First-principles data

Pt2 Sb3 Sn1(001) (P2$_1$) was studied in r²SCAN, where its E$_{vac}$ − E$_F$ equals 4.82 eV.
Ag1 Te5(023) (Cmcm) was studied in r2SCAN+rVV10, where its E$_{vac}$ − E$_F$ equals 5.10 eV.
Fe13 Ge2(010) (C2/m) was studied in r²SCAN, where its E$_{vac}$ − E$_F$ equals 4.64 eV.
The (310) surface of Mo2MnB2 (P4/mbm) was studied in r²SCAN, where its E$_{vac}$ − E$_F$ equals 4.29 eV.
Nb4 Si5 V2(211) (Ibam) was studied in r²SCAN, where its E$_{vac}$ − E$_F$ equals 4.04 eV.
The (023) surface of Ti4SiC2 (Cmcm) was studied in r²SCAN, where its E$_{vac}$ − E$_F$ equals 3.74 eV.
Within r²SCAN, Al1 Co4 Mn3(211) (I4/mmm) is found to have an E$_{vac}$ − E$_F$ of 4.04 eV.
Within r²SCAN, Heusler Co$_2$NbAl(211) is found to have an E$_{vac}$ − E$_F$ of 3.91 eV.
Within r²SCAN, N1 Y3 Zn1(001) (Pnma) is found to have an E$_{vac}$ − E$_F$ of 2.55 eV.
Within r²SCAN, C2 Nb2 Ti1(01$\bar{1}$8) (R$\bar{3}$m) is found to have an E$_{vac}$ − E$_F$ of 3.71 eV.
Ti1 V1 W2(210) (Fm$\bar{3}$m) was studied in r²SCAN, where its E$_{vac}$ − E$_F$ equals 4.12 eV.
Fe1 La6 Tl2(110) (C2/m) (without spin polarization) was studied in r²SCAN, where its E$_{vac}$ − E$_F$ equals 2.82 eV.
Mg4 Pd15 Y1(113) (P4/mmm) was studied in r²SCAN, where its E$_{vac}$ − E$_F$ equals 4.36 eV.
The (210) surface of TiB (Pnma) was studied in r²SCAN, where its E$_{vac}$ − E$_F$ equals 4.21 eV.
Within r²SCAN, Fe1 S8 Ta4(0001) (P6$_3$/mmc) is found to have an E$_{vac}$ − E$_F$ of 4.55 eV.
As1 S1 Zr1(111) (P4/nmm) was studied in r2SCAN+rVV10, where its E$_{vac}$ − E$_F$ equals 3.81 eV.